Simulation summary

formula; symmetry; method; result; measured
AuIrV6; Pm-3, #200; r2SCAN meta-GGA; bulk modulus 198 GPa; -
MnAgCsCl6; P312, #149; r2SCAN+U+rVV10; "field gradient Vzz (Cs) -6.88 ×10²¹ V/m²; field gradient's asymmetry (Cs) 0.00; quadrupole coupling size (Cs) 0.571 MHz; highest NQR line (Cs) 0.122 MHz; field gradient Vzz (Ag) 1.51 ×10²¹ V/m²; field gradient's asymmetry (Ag) 0.00"; -
Pb3I2O6Cl4; C2/c, #15; r2SCAN with spin–orbit coupling; r2SCAN gap with the coupling 3.38 eV; -
SrCoSi2; Cmcm; r2SCAN meta-GGA; "interband ε2 (3 eV) 10; interband ε2 (5 eV) 6.8"; -
PtCo2Sc3; P4/mmm, #123; r2SCAN meta-GGA; volume 16.3 Å³ per atom; -
tetragonal Ni2BaAs2; -; r2SCAN meta-GGA; "mean Bader basin volume (Ba) 26.1 Å³; mean Bader basin volume (Ni) 13.5 Å³; mean Bader basin volume (As) 23.6 Å³"; -
Mg5Sc; Cmmm, #65; r2SCAN meta-GGA; "unscreened plasma energy of free electrons 4.75 eV; least unscreened plasma energy over polarisations 4.10 eV; lowest plasmon 11.21 eV; plasmonic quality −ε1/ε2 at 633 nm 0.72; sunlight absorbed by an opaque piece 27 %; daylight through a 10 nm film 22 %"; -
Sn3Pt12Pd; P4/mmm, #123; r2SCAN meta-GGA; "interband ε2 (3 eV) 17; interband ε2 (5 eV) 6.8"; -
Cs3CaSn2F9; P-3m1; r2SCAN meta-GGA; mean electron mass 1.40 electron masses; -
Mn2Ca3O6; I4/mmm, #139; r2SCAN+U; electron mass (in the ab plane) 0.73 m_e; -
BiYCeO2; I4mm, #107; r2SCAN meta-GGA; volume 20.9 Å³ per atom; -
Bi3Pt3Sr; P63/m, #176; r2SCAN+rVV10; "interband ε2 (0.5 eV) 74; interband ε2 (0.75 eV) 41; interband ε2 (1 eV) 24; interband ε2 (1.25 eV) 18; interband ε2 (1.5 eV) 16; interband ε2 (2 eV) 18"; -
TaCoRh; P63/mmc; r2SCAN meta-GGA; "unscreened plasma energy of free electrons 2.96 eV; least unscreened plasma energy over polarisations 2.67 eV; lowest plasmon 15.19 eV; sunlight absorbed by an opaque piece 42 %; daylight through a 10 nm film 14 %; width of hyperbolic range 0.00 eV"; -
Bi2MnRuO8; Cmmm; r2SCAN+U; "electrons per atom (filled shells, Ru 4d) 5.8; band centre from the Fermi level (filled shells, Ru 4d) -3.85 eV; electrons per atom (filled shells, O 2p) 4.9; band centre from the Fermi level (filled shells, O 2p) -4.01 eV"; -
SnCs3PSe7; P-1, #2; r2SCAN with spin–orbit coupling; "valence spin splitting 0.00 meV; valence spin splitting coefficient α 0.00 eV Å; conduction spin splitting 0.00 meV; conduction spin splitting coefficient α 0.00 eV Å"; -
TiIr; Pm-3m; r2SCAN meta-GGA; net moment 0.35 μB per atom; -
Zr6C2O3N; C2/m; r2SCAN meta-GGA; "permittivity at 633 nm (ε1) -5.1; permittivity at 633 nm (ε2) 15"; -
ZrMg6Y; P-6m2, #187; r2SCAN meta-GGA; states at the Fermi level 0.59 per eV per atom; -
CaGeF; R-3m, #166; r2SCAN meta-GGA; bulk modulus 67 GPa; -
RuMn3Sc2; P63/mmc, #194; r2SCAN meta-GGA; "field gradient Vzz (Sc) -0.38 ×10²¹ V/m²; field gradient's asymmetry (Sc) 0.11; quadrupole coupling size (Sc) 2.04 MHz; highest NQR line (Sc) 0.437 MHz; field gradient Vzz (Mn) -3.70 ×10²¹ V/m²; field gradient's asymmetry (Mn) 0.78"; -
Ir5Y2B4; Fmmm, #69; r2SCAN meta-GGA; "states at the Fermi level per eV per atom of its element (Y 4d) 0.62; states at the Fermi level per eV per atom of its element (Ir 5d) 0.20; states at the Fermi level per eV per atom of its element (B 2p) 0.12"; -
Cu2PdSc2; P4/mbm, #127; r2SCAN meta-GGA; "electrons per atom (filled shells, Sc 3d) 1.8; band centre from the Fermi level (filled shells, Sc 3d) -2.13 eV; electrons per atom (filled shells, Pd 4d) 9.4; band centre from the Fermi level (filled shells, Pd 4d) -2.98 eV; electrons per atom (filled shells, Cu 3d) 9.7; band centre from the Fermi level (filled shells, Cu 3d) -3.62 eV"; -
C24H38N6O4P2PdS4; P-1; r2SCAN+rVV10 shifted to the HSE06 gap; "refractive index at 589 nm (at 49° from c) 1.62; refractive index at 589 nm (at 31° from a) 1.86; refractive index at 589 nm (at 42° from c) 2.03"; -
Pd2BiTe; Pbcm; r2SCAN meta-GGA; energy of formation -0.34 eV per atom; -
RbKFe2Cl8; C2/m; r2SCAN+U+rVV10; "electrons per atom (filled shells, Rb 4p) 6.0; band centre from the valence band top (filled shells, Rb 4p) -8.53 eV; electrons per atom (filled shells, K 3p) 6.0; band centre from the valence band top (filled shells, K 3p) -11.33 eV; electrons per atom (filled shells, Fe 3d) 5.8; band centre from the valence band top (filled shells, Fe 3d) -5.15 eV"; -
In2Mg3Ba; P63/mmc, #194; r2SCAN meta-GGA; "mean Bader charge (Ba) 1.19 e; mean Bader charge (Mg) 1.22 e; mean Bader charge (In) -2.42 e"; -
vacancy-ordered double perovskite cesium hexachlorotitanate; -; r2SCAN+rVV10; "shear modulus 8.3 GPa; Young's modulus 21.3 GPa; Poisson ratio 0.28; density 3.34 g/cm³; hydrostatic bulk modulus 16.0 GPa; universal anisotropy index 0.45"; density 3.28 g/cm³ (298 K)
C12H17NO6; P21; r2SCAN+rVV10; "mean Bader basin volume (C) 8.7 Å³; mean Bader basin volume (H) 4.9 Å³; mean Bader basin volume (O) 16.3 Å³; mean Bader basin volume (N) 12.4 Å³"; -
In3Mg6Sr2; P-62m, #189; r2SCAN meta-GGA; states at the Fermi level 0.54 per eV per atom; -
SrS3O9; P21, #4; r2SCAN meta-GGA; "gap slope with pressure 71.8 meV/GPa; theoretical gap slope with log volume -1.92 eV; theoretical least direct gap slope with log volume -2.10 eV; hydrostatic bulk modulus 26.8 GPa"; -
MnFr2Br4; P21/m, #11; r2SCAN+U+rVV10; "hole mass (along b) 1.6 m_e; hole mass (along [10−1]) 18 m_e; hole mass (at 20° from [101]) 29 m_e"; -
ordered Hf0.75Ti0.25Zn; P4/mmm, #123; r2SCAN meta-GGA; "states at Fermi level with spin-orbit coupling 0.24 per eV per atom; cohesive energy with spin-orbit coupling 3.81 eV/atom"; -